{"formula": "tetragonal RhCuZn2", "sg": "P4/mmm", "xc": "r2SCAN meta-GGA", "resistivity times mean free path along worst axis [×10⁻¹⁶ Ω m²]": 18.4}
{"formula": "hexagonal strontium digallide (SrGa2)", "sg": "P6/mmm", "xc": "r2SCAN meta-GGA", "resistivity times mean free path along worst axis [×10⁻¹⁶ Ω m²]": 40.5}
{"formula": "orthorhombic SrCu3Ga", "sg": "Imma", "xc": "r2SCAN meta-GGA", "resistivity times mean free path along worst axis [×10⁻¹⁶ Ω m²]": 24.3}
{"formula": "monoclinic ScZr3Mn8", "sg": "Cm", "xc": "r2SCAN meta-GGA", "resistivity times mean free path along worst axis [×10⁻¹⁶ Ω m²]": 35.7, "spin polarisation of current [%]": 32}
{"formula": "orthorhombic Ca5MgIn6", "sg": "Immm", "xc": "r2SCAN meta-GGA", "resistivity times mean free path along worst axis [×10⁻¹⁶ Ω m²]": 33.0}
{"formula": "SrPdZn2", "sg": "R3m", "xc": "r2SCAN meta-GGA", "resistivity times mean free path along worst axis [×10⁻¹⁶ Ω m²]": 27.4}
{"formula": "Nb6VAl", "sg": "Cmmm", "xc": "r2SCAN meta-GGA", "resistivity times mean free path along worst axis [×10⁻¹⁶ Ω m²]": 15.6, "spin polarisation of current [%]": 6}
{"formula": "orthorhombic Ba2MgRh2", "sg": "Immm", "xc": "r2SCAN meta-GGA", "resistivity times mean free path along worst axis [×10⁻¹⁶ Ω m²]": 27.0}